Calculated properties

## C [Fd-3m], Cr on C's site, neutral, 2 unpaired electrons
HSE06 (partly with r2SCAN force constants) + T-matrix and Boltzmann transport results
remark: the same calculation in r2SCAN missed its lab check; leaves out scattering by the defect's spin or reorientation; from a small supercell, whose images affect the defect strongly
phononic thermal conductivity at 300 K with 1 × 10¹⁷ defects per cubic centimeter: 2590 W/m·K
lattice component of the thermal conductivity at 300 K with 1 × 10¹⁸ defects per cm³: 2420 W/m·K
κ_ph (T = 300 K, n_def = 1 × 10¹⁹ cm⁻³): 1680 W/m·K
k_ph (300 K, defect conc. 1e20 cm⁻³): 626 W/m·K

## wurtzite InN [P63mc], Zn on In's site, charge -1, no free-carrier scattering, 1e20 defects/cm³
HSE06 (partly with r2SCAN force constants) + T-matrix and Boltzmann transport results
remark: the same calculation in r2SCAN missed its lab check on dopants that give free carriers; the defect's scattering is probably a little low
in-plane (⊥ c) lattice thermal conductivity at 300 K: 96.5 W/m·K
κ_ph(300 K) along c: 100 W/m·K

## 3C-SiC [F-43m], Cd on Si's site, charge -2, no free-carrier scattering
r2SCAN + T-matrix and Boltzmann transport results
remark: this method missed its lab check on dopants that give free carriers; the defect's scattering is probably a little low; may not be converged in the phonon mesh; rough, as it's largely extrapolated to long waves
phonon thermal conductivity at 300 K and a defect density of 1 × 10²¹ cm⁻³: 69.6 W/m·K

## monoclinic gallium oxide, Ti incorporated on the Ga sublattice (TiGa), octahedral Ga site, charge +1, no free-carrier scattering, 1e20 defects/cm³, axes b < c < a
HSE06 (partly with r2SCAN force constants) + T-matrix and Boltzmann transport results
remark: the same calculation in r2SCAN missed its lab check on dopants that give free carriers; the defect's scattering is probably a little low; the change in the bonds probably reaches beyond the atoms calculated
a-axis phonon thermal conductivity at 300 K: 11.9 W/m·K
lattice thermal conductivity along the b axis at 300 K: 19.0 W/m·K
phonon thermal conductivity normal to the (001) plane at 300 K: 16.0 W/m·K

## β-silicon nitride, Na incorporated on the Si sublattice (NaSi), charge -3, no free-carrier scattering, averaged over directions
PBEsol (partly with r2SCAN force constants) + T-matrix and Boltzmann transport results
remark: the same calculation in r2SCAN missed its lab check on dopants that give free carriers; the defect's scattering is probably a little low; this method makes the pure crystal's conductivity far too high
phononic thermal conductivity at 300 K with 1 × 10¹⁷ defects per cubic centimeter: 162 W/m·K
lattice component of the thermal conductivity at 300 K with 1 × 10¹⁸ defects per cm³: 156 W/m·K
κ_ph (T = 300 K, n_def = 1 × 10¹⁹ cm⁻³): 118 W/m·K
k_ph (300 K, defect conc. 1e20 cm⁻³): 51.2 W/m·K

## α-alumina, oxygen monovacancy (V_O), neutral, 1e20 defects/cm³
r2SCAN + T-matrix and Boltzmann transport results
remark: this method missed its lab check; a lower structure may have been missed; this charge state may not be the stable one
in-plane (⊥ c) lattice thermal conductivity at 300 K: 34.9 W/m·K
κ_ph(300 K) along c: 36.4 W/m·K

## wurtzite ZnO [P63mc], interstitial Cu, charge +1, no free-carrier scattering, 1e20 defects/cm³, averaged over directions
PBEsol (partly with r2SCAN force constants) + T-matrix and Boltzmann transport results
remark: the same calculation in r2SCAN missed its lab check on dopants that give free carriers; the defect's scattering is probably a little low
lattice thermal conductivity κ_L at 300 K with the defect modeled as a massless force-constant perturbation: 27.6 W/m·K

## indium gallium zinc oxide [R3m, rhombohedral], Fe interstitial (Feᵢ), ordered model, charge +3, 5 unpaired electrons, no free-carrier scattering, averaged over directions
HSE06 (partly with r2SCAN force constants) + T-matrix and Boltzmann transport results
remark: the same calculation in r2SCAN missed its lab check on dopants that give free carriers; the defect's scattering is probably a little low; leaves out scattering by the defect's spin or reorientation; the real, disordered material conducts heat much less well
phononic thermal conductivity at 300 K with 1 × 10¹⁷ defects per cubic centimeter: 25.4 W/m·K
lattice component of the thermal conductivity at 300 K with 1 × 10¹⁸ defects per cm³: 25.1 W/m·K
κ_ph (T = 300 K, n_def = 1 × 10¹⁹ cm⁻³): 23.1 W/m·K
k_ph (300 K, defect conc. 1e20 cm⁻³): 16.4 W/m·K
phonon thermal conductivity at 300 K and a defect density of 1 × 10²¹ cm⁻³: 8.46 W/m·K

## gallium nitride, Ru incorporated on the Ga sublattice (RuGa), charge +1, no free-carrier scattering, 1e20 defects/cm³
PBEsol (partly with r2SCAN force constants) + T-matrix and Boltzmann transport results
remark: the same calculation in r2SCAN missed its lab check on dopants that give free carriers; the defect's scattering is probably a little low; from a small supercell, whose images affect the defect strongly
in-plane (⊥ c) lattice thermal conductivity at 300 K: 136 W/m·K
κ_ph(300 K) along c: 125 W/m·K

## diamond cubic Si [Fd-3m], Sc on Si's site, charge +1, Sc relaxed off the site, no free-carrier scattering, 1e20 defects/cm³
HSE06 (partly with r2SCAN force constants) + T-matrix and Boltzmann transport results
remark: the same calculation in r2SCAN missed its lab check on dopants that give free carriers; rough, as its electronic state depends on the k-points; rough, as it relaxed to another structure than r2SCAN's; that move may be an artifact of one k-point; rough, as its distortion may be an artifact of one k-point
lattice thermal conductivity (T = 300 K, boundary mean free path Λ_b = 20 nm): 11.0 W/m·K
lattice thermal conductivity (T = 300 K, boundary mean free path Λ_b = 100 nm): 18.1 W/m·K
lattice thermal conductivity (T = 300 K, boundary mean free path Λ_b = 1000 nm): 25.4 W/m·K

## wurtzite AlN [P63mc], C on Al's site, charge -1, C relaxed off the site, no free-carrier scattering, 1e20 defects/cm³, averaged over directions
HSE06 (partly with r2SCAN force constants) + T-matrix and Boltzmann transport results
remark: the same calculation in r2SCAN missed its lab check on dopants that give free carriers; the defect's scattering is probably a little low
lattice thermal conductivity (T = 300 K, boundary mean free path Λ_b = 20 nm): 27.2 W/m·K
lattice thermal conductivity (T = 300 K, boundary mean free path Λ_b = 100 nm): 56.0 W/m·K
lattice thermal conductivity (T = 300 K, boundary mean free path Λ_b = 1000 nm): 104 W/m·K

## magnesium oxide, magnesium monovacancy (V_Mg), charge -2, no free-carrier scattering
PBEsol (partly with r2SCAN force constants) + T-matrix and Boltzmann transport results
remark: the same calculation in r2SCAN missed its lab check on dopants that give free carriers; the defect's scattering is probably a little low; the change in the bonds probably reaches beyond the atoms calculated; a lower structure may have been missed; this charge state may not be the stable one
phononic thermal conductivity at 300 K with 1 × 10¹⁷ defects per cubic centimeter: 54.2 W/m·K
lattice component of the thermal conductivity at 300 K with 1 × 10¹⁸ defects per cm³: 54.0 W/m·K
κ_ph (T = 300 K, n_def = 1 × 10¹⁹ cm⁻³): 52.3 W/m·K
k_ph (300 K, defect conc. 1e20 cm⁻³): 41.8 W/m·K
phonon thermal conductivity at 300 K and a defect density of 1 × 10²¹ cm⁻³: 21.6 W/m·K

## monoclinic HfO2 [P21/c], Si on Hf's site, charge -2, no free-carrier scattering, 1e20 defects/cm³, axes a < b < c
PBEsol (partly with r2SCAN force constants) + T-matrix and Boltzmann transport results
remark: the same calculation in r2SCAN missed its lab check on dopants that give free carriers; the defect's scattering is probably a little low; the host's anharmonic force constants fit less well than usual
a-axis phonon thermal conductivity at 300 K: 10.8 W/m·K
lattice thermal conductivity along the b axis at 300 K: 12.3 W/m·K
phonon thermal conductivity normal to the (001) plane at 300 K: 9.33 W/m·K

## zinc-blende InP [F-43m], W on In's site, charge +1, 2 unpaired electrons, no free-carrier scattering, 1e20 defects/cm³
HSE06 (partly with r2SCAN force constants) + T-matrix and Boltzmann transport results
remark: the same calculation in r2SCAN missed its lab check on dopants that give free carriers; the defect's scattering is probably a little low; leaves out scattering by the defect's spin or reorientation
lattice thermal conductivity (T = 300 K, boundary mean free path Λ_b = 20 nm): 4.29 W/m·K
lattice thermal conductivity (T = 300 K, boundary mean free path Λ_b = 100 nm): 10.5 W/m·K
lattice thermal conductivity (T = 300 K, boundary mean free path Λ_b = 1000 nm): 23.2 W/m·K

## indium arsenide, H interstitial (Hᵢ), charge +1, no free-carrier scattering, 1e20 defects/cm³
PBEsol (partly with r2SCAN force constants) + T-matrix and Boltzmann transport results
remark: the same calculation in r2SCAN missed its lab check on dopants that give free carriers; the defect's scattering is probably a little low; the host's gap nearly or wholly closes in this functional; rough, as an atom is too loosely held to be harmonic
lattice thermal conductivity (T = 300 K, boundary mean free path Λ_b = 20 nm): 2.55 W/m·K
lattice thermal conductivity (T = 300 K, boundary mean free path Λ_b = 100 nm): 4.51 W/m·K
lattice thermal conductivity (T = 300 K, boundary mean free path Λ_b = 1000 nm): 7.05 W/m·K